Computed values

When cubic V₂MoCr in Fm3̄m (under uniaxial strain of -0.75% in the [110] direction) is calculated with MACE-MPA-0 (machine-learned potential), the energy relative to the unstrained structure is 0.326 meV per atom and the tension-positive uniaxial stress is -1.038 GPa.

When Sc2S2Se in Immm is calculated with rev-vdW-DF2, the B0 is 58 GPa.

We ran HSE06 on orthorhombic CuGeNO in Pmmn and found that its ΔEf is -0.22 eV atom⁻¹.

When orthorhombic Ag₅Pt in Cmmm is calculated with r²SCAN+rVV10, the density of states within about 0.2 eV of the Fermi energy is 0.248 states/eV per atom.

When cubic TaAg₂In in F4̄3m is calculated with r2SCAN (remark: doubtful: two programs disagree under PBEsol), the electron-phonon resistivity at 300 K is 34.9 micro-ohm cm.

We ran HSE06 on chalcopyrite CuGaS2 in I-42d and found that its lowest q = 0 optical phonon frequency ν_opt (minus sign if imaginary) is 80.27 1/cm.

When tetragonal MgScSn₂ in P4/mmm is calculated with PBEsol, the ΔEf is -0.46 eV atom⁻¹.

We ran r²SCAN+D3(BJ)+SOC on orthorhombic ordered W₁.₅Mo₁.₅Al in Pmm2 and found that its ΔEf is -0.16 eV atom⁻¹.

We ran PBEsol+DMFT on RuB in P63/mmc and found that its maximum dynamically screened moment of a d shell in the paramagnetic state is 0.053 μ_B, its largest instantaneous d-shell moment m_inst is 1.505 μ_B and its quasiparticle mass enhancement factor m*/mb is 1.144.

We ran r2SCAN on tetragonal NbMoN in P4/nmm (+1% (001) biaxial strain) (remark: without LO-TO splitting) and found that its highest Γ-point phonon frequency is 588 1/cm.

When orthorhombic MgZnSiO₄ in Cmc2₁ is calculated with r²SCAN+D4, the mean atomic volume is 8.7 A^3/atom.

We ran PET-OMat-S (machine-learned potential) on tetragonal Mo₂Ag₂Cu in I4mm (at p = 4 GPa) and found that its lowest q = 0 optical phonon frequency ν_opt (minus sign if imaginary) is 77.98 1/cm.

We ran MACE-MPA-0 (machine-learned potential) on Sc2Pd4ZnGa in P4/mmm and found that its lowest q = 0 optical phonon frequency ν_opt (minus sign if imaginary) is 37.11 1/cm.

When monoclinic ordered Pb₂Si₀.₅Ge₂.₅ in Cm is calculated with AM05 (remark: doubtful: it includes the strain energy of another functional's geometry), the ΔEf is 0.25 eV atom⁻¹.

When monoclinic Ag₂HgSnS₃Te in Cm is calculated with rev-vdW-DF2, the ΔEf is -0.22 eV atom⁻¹.

When triclinic RbCdYBr₅Cl in P1 is calculated with MACE-MPA-0 (machine-learned potential), the mean atomic volume is 39.9 A^3/atom.

We ran r²SCAN+D3(BJ)+SOC on Zr2Ti3VO2 in Imm2 (-3.6% uniaxial strain along [010], other dimensions held) and found that its density of states within about 0.2 eV of the Fermi energy is 0.557 states/eV per atom, its energy relative to the unstrained structure is 17.72 meV per atom and its tension-positive uniaxial stress is -11.50 GPa.

When monoclinic Ba₂AlGeP in P2₁/m is calculated with r2SCAN, the mean atomic volume is 30.6 A^3/atom.

When rhombohedral P is calculated with PBEsol, the elastic constant C13 is 25.57 GPa, the elastic constant C33 is 81.62 GPa, the elastic constant C44 is 101.0 GPa, the VRH Poisson's ratio is 0.128, the longitudinal sound speed in the polycrystalline material is 6.785 km/s and the polycrystalline transverse sound velocity is 4.432 km/s. When P (white, I-43m) is measured, the Poisson's ratio is 0.335.

We ran r2SCAN on ferroelectric LiNbO3 in R3c and found that its energy difference ΔE with respect to the P4mm phase is -88.13 meV per atom.

When In3GaSeS3 in Pm (-2% biaxial strain in the (001) plane) is calculated with PET-OMat-S (machine-learned potential), the energy relative to the unstrained structure is 2.382 meV per atom and the mean in-plane normal stress in the tension-positive convention is -0.720 GPa.

When tetragonal RhCu₂In in I4̄m2 is calculated with MACE-MPA-0 (machine-learned potential), the modulus of rigidity (Hill average) is 40.56 GPa, the E_VRH is 110.0 GPa, the elastic constant C11 is 154.8 GPa, the elastic constant C12 is 112.1 GPa, the elastic constant C13 is 113.6 GPa and the elastic constant C33 is 151.4 GPa.

When hexagonal SrCu₂Al in P6₃/mmc is calculated with r2SCAN, the phonon contribution to the basal-plane electrical resistivity at 300 K is 7.432 micro-ohm cm, the c-axis resistivity due to electron-phonon scattering at 300 K is 53.19 micro-ohm cm, the dimensionless electron–phonon coupling λel-ph is 0.340 and the mean free path of electrons at 300 K is 12.05 nm.

When monoclinic Hf₄CO in P2/m is calculated with HSEsol (remark: without LO-TO splitting), the highest Γ-point phonon frequency is 611 1/cm.